{"formula": "diffusion of the interstitial B along the (211) twin boundary in θ-CuAl2", "xc": "r2SCAN", "remark": "not checked against measurements", "point-defect segregation energy from bulk CuAl2 (negative if exothermic) [eV]": -0.62}